According to r²SCAN+rVV10, triclinic C<sub>10</sub>H<sub>15</sub>N<sub>9</sub>Zn (space group P-1, triclinic) has an electron effective mass along a direction 11° from [100] of 7.7 m0 and an electron effective mass along a direction 16° from [1−10] of 23 m0. At the r²SCAN+rVV10 level, monoclinic CuIn<sub>2</sub>Se<sub>3</sub>I (space group Cm, monoclinic) shows an effective electron mass at 5° to the a* axis of 0.18 m0 and a m<sub>e</sub>* perpendicular to that axis of 0.14 m0. According to r²SCAN, Rb2HfGe3O9 (space group P63/m) has an in-plane electron effective mass m*<sub>ab</sub> of 0.48 m0 and an electron effective mass m<sub>e</sub>* along the c direction of 0.40 m0. At the r²SCAN+rVV10 level, monoclinic C<sub>10</sub>H<sub>17</sub>NO<sub>3</sub> (space group P2<sub>1</sub>, monoclinic) shows an electron effective mass along a direction 24° from [10−1] of 0.98 m0, an electron effective mass along the b axis of 1.0 m0 and an electron effective mass along a direction 13° from [101] of 1.5 m0. At the r²SCAN+rVV10 level, monoclinic terbium protactinium selenide (TbPaSe<sub>4</sub>) (space group C2/m, monoclinic) shows an electron effective mass along the b axis of 2.8 m0 and an effective electron mass at 2° to the c direction of 6.8 m0. At the r²SCAN+rVV10 level, Ba3TeSe2 (space group Immm) shows an electron effective mass along the b axis of 0.36 m0, a conduction-band effective mass along a of 0.44 m0 and an electron effective mass m<sub>e</sub>* along the c direction of 0.46 m0. According to r²SCAN+rVV10, monoclinic rubidium calcium uranium selenide (Rb<sub>2</sub>CaUSe<sub>4</sub>) (space group P2/m, monoclinic) has an electron effective mass along the b axis of 2.2 m0, an electron effective mass along a direction 4° from [100] of 2.8 m0 and an electron mass 4° off the ab-plane normal of 35 m0. At the r²SCAN+rVV10 level, triclinic C<sub>20</sub>H<sub>32</sub>Cl<sub>9</sub>In<sub>3</sub>P<sub>4</sub> (space group P1, triclinic) shows an electron effective mass m<sub>e</sub>* (5° off the b-axis) of 2.7 m0, an electron effective mass along a direction 19° from [101] of 9.3 m0 and an electron effective mass along a direction 19° from [10−1] of 11 m0. At the r²SCAN level, orthorhombic strontium manganese nitride (Sr<sub>4</sub>MnN<sub>4</sub>) (space group Pnma, orthorhombic) shows an electron effective mass along the b axis of 3.8 m0 and a conduction-band effective mass along a of 11 m0. According to r²SCAN+rVV10, triclinic thallium gold indium bromide (Tl<sub>2</sub>AuInBr<sub>6</sub>) (space group P1, triclinic) has an electron effective mass along a direction 21° from [10−1] of 0.47 m0, an electron effective mass along a direction 4° from [111] of 0.50 m0 and an electron effective mass along a direction 17° from [01−1] of 0.70 m0. At the r²SCAN+rVV10 level, Rb2TaSeCl5 (space group I4mm) shows an in-plane electron effective mass m*<sub>ab</sub> of 1.3 m0. At the r²SCAN+rVV10 level, monoclinic HfP<sub>2</sub>S<sub>8</sub> (space group C2/m, monoclinic) shows an electron effective mass along a direction 11° from [101] of 0.42 m0, an electron effective mass along a direction 16° from [10−1] of 1.5 m0 and an electron effective mass along the b axis of 4.9 m0. At the r²SCAN level, monoclinic silver aluminum titanium sulfide (Ag<sub>2</sub>AlTi<sub>2</sub>S<sub>6</sub>) (space group C2/m, monoclinic) shows an electron effective mass along a direction 7° from [100] of 0.58 m0, an electron mass 7° off the ab-plane normal of 1.9 m0 and an electron effective mass along the b axis of 4.2 m0. At the r²SCAN level, orthorhombic lanthanum tantalum oxide (La<sub>3</sub>TaO<sub>7</sub>) (space group Cmmm, orthorhombic) shows an electron effective mass m<sub>e</sub>* along the c direction of 0.45 m0, an electron effective mass along the b axis of 3.0 m0 and a conduction-band effective mass along a of 4.3 m0. According to r²SCAN+rVV10, RbLi2AsI6 (space group R-3) has an in-plane electron effective mass m*<sub>ab</sub> of 2.8 m0 and an electron effective mass m<sub>e</sub>* along the c direction of 4.0 m0. According to r²SCAN+rVV10, Sr2CaAsN (space group Imma) has a conduction-band effective mass along a of 0.18 m0, an electron effective mass m<sub>e</sub>* along the c direction of 0.23 m0 and an electron effective mass along the b axis of 0.56 m0.